Calculated properties

Within HSE06, CaMg9Au2 [I41/amd] is found to have a theoretical band gap of 0.00 eV.